bare Cu(111), ordered monolayer of the phosphonic acid C8H19O3P (R-PO(OH)2 → RPO3* + H2, R = octyl), 3.64 molecules per nm², 1 per cell by optB88-vdW on rev-vdW-DF2 geometries (remark: not checked against measurements; noisy by about 0.05 eV) → φ (uncoated substrate) 5.08 eV